Computed values

Pb-substituted perovskite BaTiO3 (1 Pb on Ba sites per 8 formula units) (relaxed to zero stress) was studied in r2SCAN+rVV10 (remark: not checked against measurements), where its energy with respect to 0.875 BaTiO3 + 0.125 PbTiO3 in their perovskite phases equals 9.3 meV per formula unit.